crystal & case & functional & remark & result \\
\hline
gas-phase EtCp protonolysis (EtCp)Rh(CO)2 + PH3 → Rh(PH2)(CO)2 + EtCpH & EtCpH: 1-ethylcyclopentadiene & transition-state theory with Eckart tunneling on ωB97M-V//ωB97X-D3(BJ) & this method missed its lab check on rates & log10(k∞/cm³ molecule⁻¹ s⁻¹) at 100 °C -28.6; log10(k∞/cm³ molecule⁻¹ s⁻¹) at 200 °C -25.5; log10(k∞/cm³ molecule⁻¹ s⁻¹) at 300 °C -23.4; log10(k∞/cm³ molecule⁻¹ s⁻¹) at 400 °C -22.0 \\
gas-phase reaction of the N,N'-dimethylacetamidinate complex Ir(Me-amd)(CO)2 with HCOOH to form Ir(HCOO)(CO)2 and N,N'-dimethylacetamidine & HMe-amd: N,N'-dimethylacetamidine, Me-amd: N,N'-dimethylacetamidinate & transition-state theory with Eckart tunneling on PW6B95-D3(BJ)//ωB97X-D3(BJ) & the same calculation in ωB97M-V missed its lab check on rates & log10(k∞/cm³ molecule⁻¹ s⁻¹) at 100 °C -20.5; log10(k∞/cm³ molecule⁻¹ s⁻¹) at 200 °C -19.5; log10(k∞/cm³ molecule⁻¹ s⁻¹) at 300 °C -18.8; log10(k∞/cm³ molecule⁻¹ s⁻¹) at 400 °C -18.2 \\
the gas-phase ligand exchange Co(CH2CHCH2)(CO)3 + SiCl4 → CoCl(CO)3 + SiCl3CH2CHCH2 & - & transition-state theory with Eckart tunneling on PW6B95-D3(BJ)//ωB97X-D3(BJ) & not checked against measurements; needs a change of spin, so may be far slower; another path, which needs no crossing of spins, may set the rate & log10 k (k in cm³ molecule⁻¹ s⁻¹, 100 °C, triplet path, high-pressure limit) -31.1; log10 k (k in cm³ molecule⁻¹ s⁻¹, 200 °C, triplet path, high-pressure limit) -27.3; log10 k (k in cm³ molecule⁻¹ s⁻¹, 300 °C, triplet path, high-pressure limit) -24.9; log10 k (k in cm³ molecule⁻¹ s⁻¹, 400 °C, triplet path, high-pressure limit) -23.1 \\
gas-phase abstraction reaction of Cl atoms with Sn(CH3)4 to give Sn(CH2)(CH3)3 and HCl & - & transition-state theory with Eckart tunneling on r2SCAN-D4//ωB97X-D3(BJ) & - & log10(k∞/cm³ molecule⁻¹ s⁻¹) at 100 °C -9.4; log10(k∞/cm³ molecule⁻¹ s⁻¹) at 200 °C -9.3; log10(k∞/cm³ molecule⁻¹ s⁻¹) at 300 °C -9.3; log10(k∞/cm³ molecule⁻¹ s⁻¹) at 400 °C -9.3 \\
gas-phase HBr activation by RhH(CO)3 through oxidative addition to yield RhH2Br(CO)3 & - & transition-state theory with Eckart tunneling on PW6B95-D3(BJ)//ωB97X-D3(BJ) & the same calculation in ωB97M-V missed its lab check on rates; may be far slower at low pressure & log10(k∞/cm³ molecule⁻¹ s⁻¹) at 100 °C -16.6; log10(k∞/cm³ molecule⁻¹ s⁻¹) at 200 °C -15.9; log10(k∞/cm³ molecule⁻¹ s⁻¹) at 300 °C -15.4; log10(k∞/cm³ molecule⁻¹ s⁻¹) at 400 °C -15.0 \\
gas-phase reaction W(CH3)6 + HBr → W(CH3)5Br + CH4 & - & transition-state theory with Eckart tunneling on ωB97M-V//ωB97X-D3(BJ) & this method missed its lab check on rates & log10(k∞/cm³ molecule⁻¹ s⁻¹) at 100 °C -19.3; log10(k∞/cm³ molecule⁻¹ s⁻¹) at 200 °C -18.3; log10(k∞/cm³ molecule⁻¹ s⁻¹) at 300 °C -17.5; log10(k∞/cm³ molecule⁻¹ s⁻¹) at 400 °C -17.0 \\
gas-phase reaction Pt(CH3)(NH2)(CO)2 + NH3 → Pt(NH2)2(CO)2 + CH4 & - & transition-state theory with Eckart tunneling on CCSD(T)//ωB97X-D3(BJ) & the same calculation in ωB97M-V missed its lab check on rates; its basis overbinds saddles with such heavy atoms, so the barrier is probably too low & log10(k∞/cm³ molecule⁻¹ s⁻¹) at 100 °C -43.1; log10(k∞/cm³ molecule⁻¹ s⁻¹) at 200 °C -37.0; log10(k∞/cm³ molecule⁻¹ s⁻¹) at 300 °C -32.9; log10(k∞/cm³ molecule⁻¹ s⁻¹) at 400 °C -30.0 \\
the gas-phase reaction Ru(acac)2(CO) + cyclo[NHSiH2NHSiH2] → RuH(cyclo[NSiH2NHSiH2])(acac)2(CO) & second reactant: a molecular model of a silazane ring of two Si; surface modeled: silicon nitride; acac: acetylacetonate & transition-state theory with Eckart tunneling on PBE0-D3(BJ)//ωB97X-D3(BJ) & not checked against measurements; the pair has a much lower bound form, so the molecule may stay on the site instead; a structure keeps a stray imaginary mode & log10(k∞/cm³ molecule⁻¹ s⁻¹) at 100 °C -42.2; log10(k∞/cm³ molecule⁻¹ s⁻¹) at 200 °C -36.6; log10(k∞/cm³ molecule⁻¹ s⁻¹) at 300 °C -32.9; log10(k∞/cm³ molecule⁻¹ s⁻¹) at 400 °C -30.2 \\
metathesis reaction MoO2(CH3)Cl + Al(CH3)3 → MoO2(CH3)2 + Al(CH3)2Cl in the gas phase & - & transition-state theory with Eckart tunneling on ωB97M-V//ωB97X-D3(BJ) & not checked against measurements; part of the path wasn't followed, so the barrier may be higher; overstated, as the saddle lies below the reactants & log10(k∞/cm³ molecule⁻¹ s⁻¹) at 100 °C -9.7; log10(k∞/cm³ molecule⁻¹ s⁻¹) at 200 °C -10.5; log10(k∞/cm³ molecule⁻¹ s⁻¹) at 300 °C -11.3; log10(k∞/cm³ molecule⁻¹ s⁻¹) at 400 °C -11.8 \\
the gas-phase abstraction Ir(Me-amd)(CO)2 + H → Ir(CH3NC(CH3)NCH2)(CO)2 + H2 & Me-amd: N,N'-dimethylacetamidinate & transition-state theory with Eckart tunneling on ωB97M-V//ωB97X-D3(BJ) & not checked against measurements & log10(k∞/cm³ molecule⁻¹ s⁻¹) at 100 °C -12.8; log10(k∞/cm³ molecule⁻¹ s⁻¹) at 200 °C -12.4; log10(k∞/cm³ molecule⁻¹ s⁻¹) at 300 °C -12.1; log10(k∞/cm³ molecule⁻¹ s⁻¹) at 400 °C -11.8 \\
the gas-phase oxidative addition WCp2 + HBr → WHCp2Br & - & transition-state theory with Eckart tunneling on r2SCAN-D4//ωB97X-D3(BJ) & the same calculation in ωB97M-V missed its lab check on rates; needs a change of spin, so may be far slower; may be far slower at low pressure; a path in another spin may be far faster; strong spin-orbit coupling is left out & log10 of the singlet-channel high-pressure limiting rate coefficient in cm³ molecule⁻¹ s⁻¹ at 100 °C -17.2; log10 of the singlet-channel high-pressure limiting rate coefficient in cm³ molecule⁻¹ s⁻¹ at 200 °C -16.4; log10 of the singlet-channel high-pressure limiting rate coefficient in cm³ molecule⁻¹ s⁻¹ at 300 °C -15.9; log10 of the singlet-channel high-pressure limiting rate coefficient in cm³ molecule⁻¹ s⁻¹ at 400 °C -15.4 \\
Ga(CH3)3 + NH2 → Ga(CH2)(CH3)2 + NH3 (abstraction, gas phase) & - & transition-state theory with Eckart tunneling on PW6B95-D3(BJ)//ωB97X-D3(BJ) & - & log10(k∞/cm³ molecule⁻¹ s⁻¹) at 100 °C -15.5; log10(k∞/cm³ molecule⁻¹ s⁻¹) at 200 °C -15.1; log10(k∞/cm³ molecule⁻¹ s⁻¹) at 300 °C -14.7; log10(k∞/cm³ molecule⁻¹ s⁻¹) at 400 °C -14.4 \\
the gas-phase protolysis Sn(CH3)4 + CH3SH → Sn(CH3S)(CH3)3 + CH4 & - & transition-state theory with Eckart tunneling on ωB97M-V//ωB97X-D3(BJ) & this method missed its lab check on rates & log10(k∞/cm³ molecule⁻¹ s⁻¹) at 100 °C -36.4; log10(k∞/cm³ molecule⁻¹ s⁻¹) at 200 °C -31.7; log10(k∞/cm³ molecule⁻¹ s⁻¹) at 300 °C -28.6; log10(k∞/cm³ molecule⁻¹ s⁻¹) at 400 °C -26.3 \\
gas-phase reaction SiH3N(CH3)2 + H2O2 → SiH3OOH + HN(CH3)2 & - & transition-state theory with Eckart tunneling on PBE0-D3(BJ)//ωB97X-D3(BJ) & the same calculation in ωB97M-V missed its lab check on rates & log10(k∞/cm³ molecule⁻¹ s⁻¹) at 100 °C -19.9; log10(k∞/cm³ molecule⁻¹ s⁻¹) at 200 °C -18.7; log10(k∞/cm³ molecule⁻¹ s⁻¹) at 300 °C -18.0; log10(k∞/cm³ molecule⁻¹ s⁻¹) at 400 °C -17.4 \\
gas-phase reaction of the acetylacetonate complex Ir(acac)(CO)2 with CH3SH to form Ir(CH3S)(CO)2 and enol acetylacetone & Hacac: acetylacetone (enol), acac: acetylacetonate & transition-state theory with Eckart tunneling on PBE0-D3(BJ)//ωB97X-D3(BJ) & the same calculation in ωB97M-V missed its lab check on rates; in ωB97M-V at 300 °C it's limited by the products' separation, so only an upper bound; part of the path wasn't followed, so the barrier may be higher & log10(k∞/cm³ molecule⁻¹ s⁻¹) at 100 °C -20.9; log10(k∞/cm³ molecule⁻¹ s⁻¹) at 200 °C -18.2; log10(k∞/cm³ molecule⁻¹ s⁻¹) at 300 °C -16.5; log10(k∞/cm³ molecule⁻¹ s⁻¹) at 400 °C -15.7 \\
gas-phase ligand exchange MoO2(acac)2 + SiH(CH3)3 → MoH(O)2(acac) + Si(CH3)3(OC(CH3)(CHC(CH3)(O))) & acac: acetylacetonate & transition-state theory with Eckart tunneling on r2SCAN-D4//ωB97X-D3(BJ) & not checked against measurements; part of the path wasn't followed, so the barrier may be higher & log10(k∞/cm³ molecule⁻¹ s⁻¹) at 100 °C -34.4; log10(k∞/cm³ molecule⁻¹ s⁻¹) at 200 °C -30.5; log10(k∞/cm³ molecule⁻¹ s⁻¹) at 300 °C -27.9; log10(k∞/cm³ molecule⁻¹ s⁻¹) at 400 °C -26.0 \\
metathesis reaction Mo(CH2CHCH2)4 + Si2H6 → MoH(CH2CHCH2)3 + CH2CHCH2SiH2SiH3 in the gas phase & - & transition-state theory with Eckart tunneling on PW6B95-D3(BJ)//ωB97X-D3(BJ) & not checked against measurements; part of the path wasn't followed, so the barrier may be higher & log10(k∞/cm³ molecule⁻¹ s⁻¹) at 100 °C -30.9; log10(k∞/cm³ molecule⁻¹ s⁻¹) at 200 °C -27.4; log10(k∞/cm³ molecule⁻¹ s⁻¹) at 300 °C -25.1; log10(k∞/cm³ molecule⁻¹ s⁻¹) at 400 °C -23.4 \\
gas-phase protolysis Rh(MeCp)(chd) + CH3SH → Rh(CH3S)(chd) + MeCpH & MeCpH: 1-methylcyclopentadiene, chd: 1,3-cyclohexadiene & transition-state theory with Eckart tunneling on r2SCAN-D4//ωB97X-D3(BJ) & the same calculation in ωB97M-V missed its lab check on rates; part of the path wasn't followed, so the barrier may be higher & log10(k∞/cm³ molecule⁻¹ s⁻¹) at 100 °C -24.5; log10(k∞/cm³ molecule⁻¹ s⁻¹) at 200 °C -21.4; log10(k∞/cm³ molecule⁻¹ s⁻¹) at 300 °C -20.1; log10(k∞/cm³ molecule⁻¹ s⁻¹) at 400 °C -19.3 \\
the gas-phase abstraction MoO2(acac)2 + OH → MoO2(CH3C(O)CHC(CH2)O)(acac) + H2O & acac: acetylacetonate & transition-state theory with Eckart tunneling on PBE0-D3(BJ)//ωB97X-D3(BJ) & not checked against measurements; overstated, as the saddle lies below the reactants & log10(k∞/cm³ molecule⁻¹ s⁻¹) at 100 °C -10.7; log10(k∞/cm³ molecule⁻¹ s⁻¹) at 200 °C -11.3; log10(k∞/cm³ molecule⁻¹ s⁻¹) at 300 °C -11.6; log10(k∞/cm³ molecule⁻¹ s⁻¹) at 400 °C -11.8 \\
the gas-phase ligand exchange SiH2ClCH3 + AlH3 → SiH3Cl + AlH2(CH3) & - & transition-state theory with Eckart tunneling on CCSD(T)//ωB97X-D3(BJ) & not checked against measurements & log10(k∞/cm³ molecule⁻¹ s⁻¹) at 100 °C -26.1; log10(k∞/cm³ molecule⁻¹ s⁻¹) at 200 °C -23.5; log10(k∞/cm³ molecule⁻¹ s⁻¹) at 300 °C -21.8; log10(k∞/cm³ molecule⁻¹ s⁻¹) at 400 °C -20.6 \\
gas-phase reaction SiH(CH3)3 + CH3SH → SiH(CH3)2(SCH3) + CH4 & - & transition-state theory with Eckart tunneling on ωB97M-V//ωB97X-D3(BJ) & this method missed its lab check on rates & log10(k∞/cm³ molecule⁻¹ s⁻¹) at 100 °C -44.8; log10(k∞/cm³ molecule⁻¹ s⁻¹) at 200 °C -38.4; log10(k∞/cm³ molecule⁻¹ s⁻¹) at 300 °C -34.2; log10(k∞/cm³ molecule⁻¹ s⁻¹) at 400 °C -31.2 \\
the gas-phase addition WOF4 + H2S → W(OH)(SH)F4 & - & transition-state theory with Eckart tunneling on r2SCAN-D4//ωB97X-D3(BJ) & not checked against measurements; may be far slower at low pressure & log10(k∞/cm³ molecule⁻¹ s⁻¹) at 100 °C -25.1; log10(k∞/cm³ molecule⁻¹ s⁻¹) at 200 °C -22.7; log10(k∞/cm³ molecule⁻¹ s⁻¹) at 300 °C -21.0; log10(k∞/cm³ molecule⁻¹ s⁻¹) at 400 °C -19.8 \\
gas-phase protolysis Rh(hfac)(CO)2 + (CH3)2NNH2 → Rh(CH3N(CH3)NH)(CO)2 + Hhfac & Hhfac: hexafluoroacetylacetone (enol), hfac: hexafluoroacetylacetonate & transition-state theory with Eckart tunneling on PW6B95-D3(BJ)//ωB97X-D3(BJ) & the same calculation in ωB97M-V missed its lab check on rates; a lower saddle may exist; one step's saddle wasn't found in DFT & log10(k∞/cm³ molecule⁻¹ s⁻¹) at 100 °C -21.9; log10(k∞/cm³ molecule⁻¹ s⁻¹) at 200 °C -20.6; log10(k∞/cm³ molecule⁻¹ s⁻¹) at 300 °C -19.8; log10(k∞/cm³ molecule⁻¹ s⁻¹) at 400 °C -19.1 \\
the gas-phase ligand exchange SiH3N(CH3)2 + TiCl4 → SiH2ClN(CH3)2 + TiHCl3 & - & transition-state theory with Eckart tunneling on PBE0-D3(BJ)//ωB97X-D3(BJ) & not checked against measurements & log10(k∞/cm³ molecule⁻¹ s⁻¹) at 100 °C -22.2; log10(k∞/cm³ molecule⁻¹ s⁻¹) at 200 °C -20.9; log10(k∞/cm³ molecule⁻¹ s⁻¹) at 300 °C -20.1; log10(k∞/cm³ molecule⁻¹ s⁻¹) at 400 °C -19.4 \\
the gas-phase protolysis Mo(N(CH3)2)4 + CH3CH(CH3)OH → Mo(CH3CH(CH3)O)(N(CH3)2)3 + HN(CH3)2 & - & transition-state theory with Eckart tunneling on ωB97M-V//ωB97X-D3(BJ) & this method missed its lab check on rates & log10(k∞/cm³ molecule⁻¹ s⁻¹) at 100 °C -17.5; log10(k∞/cm³ molecule⁻¹ s⁻¹) at 200 °C -17.1; log10(k∞/cm³ molecule⁻¹ s⁻¹) at 300 °C -16.9; log10(k∞/cm³ molecule⁻¹ s⁻¹) at 400 °C -16.7 \\
the gas-phase ligand exchange WH3(O)F + SiH4 → WH4(O) + SiH3F & - & transition-state theory with Eckart tunneling on ωB97M-V//ωB97X-D3(BJ) (ωB97X-V for some structures) & not checked against measurements & log10(k∞/cm³ molecule⁻¹ s⁻¹) at 100 °C -21.2; log10(k∞/cm³ molecule⁻¹ s⁻¹) at 200 °C -19.5; log10(k∞/cm³ molecule⁻¹ s⁻¹) at 300 °C -18.4; log10(k∞/cm³ molecule⁻¹ s⁻¹) at 400 °C -17.6 \\
gas-phase silylation reaction WBr5 + SiHCl3 → W(SiCl3)Br4 + HBr & - & transition-state theory with Eckart tunneling on r2SCAN-D4//ωB97X-D3(BJ) & not checked against measurements; strong spin-orbit coupling is left out & log10(k∞/cm³ molecule⁻¹ s⁻¹) at 100 °C -31.1; log10(k∞/cm³ molecule⁻¹ s⁻¹) at 200 °C -27.8; log10(k∞/cm³ molecule⁻¹ s⁻¹) at 300 °C -25.6; log10(k∞/cm³ molecule⁻¹ s⁻¹) at 400 °C -24.1 \\
gas-phase abstraction Ir(acac)(CO)2 + O → Ir(CH3C(O)CHC(CH2)O)(CO)2 + OH & acac: acetylacetonate & transition-state theory with Eckart tunneling on r2SCAN-D4//ωB97X-D3(BJ) & not checked against measurements & log10(k∞/cm³ molecule⁻¹ s⁻¹) at 100 °C -9.6; log10(k∞/cm³ molecule⁻¹ s⁻¹) at 200 °C -9.9; log10(k∞/cm³ molecule⁻¹ s⁻¹) at 300 °C -10.2; log10(k∞/cm³ molecule⁻¹ s⁻¹) at 400 °C -10.4 \\
gas-phase reaction Ti(NH2)2Br2 + NH3 → Ti(NH2)3Br + HBr & - & transition-state theory with Eckart tunneling on CCSD(T)//ωB97X-D3(BJ) & the same calculation in ωB97M-V missed its lab check on rates; its basis overbinds saddles with such heavy atoms, so the barrier is probably too low & log10(k∞/cm³ molecule⁻¹ s⁻¹) at 100 °C -21.9; log10(k∞/cm³ molecule⁻¹ s⁻¹) at 200 °C -20.1; log10(k∞/cm³ molecule⁻¹ s⁻¹) at 300 °C -18.9; log10(k∞/cm³ molecule⁻¹ s⁻¹) at 400 °C -18.0 \\
gas-phase reaction Ga(C2H5)2F + HF → Ga(C2H5)F2 + C2H6 & - & transition-state theory with Eckart tunneling on PBE0-D3(BJ)//ωB97X-D3(BJ) & the same calculation in ωB97M-V missed its lab check on rates & log10(k∞/cm³ molecule⁻¹ s⁻¹) at 100 °C -16.0; log10(k∞/cm³ molecule⁻¹ s⁻¹) at 200 °C -15.4; log10(k∞/cm³ molecule⁻¹ s⁻¹) at 300 °C -15.0; log10(k∞/cm³ molecule⁻¹ s⁻¹) at 400 °C -14.6 \\
gas-phase reaction WCl5 + SiH3OH → W(OSiH3)Cl4 + HCl & second reactant: a molecular model of a lone silanol, in its smallest model; surface modeled: silica & transition-state theory with Eckart tunneling on r2SCAN-D4//ωB97X-D3(BJ) & not checked against measurements; strong spin-orbit coupling is left out & log10(k∞/cm³ molecule⁻¹ s⁻¹) at 100 °C -13.5; log10(k∞/cm³ molecule⁻¹ s⁻¹) at 200 °C -13.7; log10(k∞/cm³ molecule⁻¹ s⁻¹) at 300 °C -13.8; log10(k∞/cm³ molecule⁻¹ s⁻¹) at 400 °C -13.8 \\
metathesis reaction MoBr4 + SiCl4 → MoBr3Cl + SiBrCl3 in the gas phase & - & transition-state theory with Eckart tunneling on r2SCAN-D4//ωB97X-D3(BJ) & not checked against measurements; a lower saddle may exist & log10(k∞/cm³ molecule⁻¹ s⁻¹) at 100 °C -30.9; log10(k∞/cm³ molecule⁻¹ s⁻¹) at 200 °C -27.5; log10(k∞/cm³ molecule⁻¹ s⁻¹) at 300 °C -25.2; log10(k∞/cm³ molecule⁻¹ s⁻¹) at 400 °C -23.5 \\